r²SCAN predicts that V$_7$W intermetallic (space group R-3m, rhombohedral) has a states at Fermi level with spin-orbit coupling of 1.20 per eV per atom and a cohesive energy with spin-orbit coupling of 5.02 eV/atom. r²SCAN predicts that TaW$_2$Mo intermetallic (space group Imm2, orthorhombic) has a states at Fermi level with spin-orbit coupling of 0.37 per eV per atom. r²SCAN predicts that MgNbPtCu intermetallic (space group F-43m, cubic) has a states at Fermi level with spin-orbit coupling of 0.23 per eV per atom and a cohesive energy with spin-orbit coupling of 4.66 eV/atom. r²SCAN gives CaAu$_5$In$_2$ intermetallic (space group Immm, orthorhombic) a states at Fermi level with spin-orbit coupling of 0.32 per eV per atom.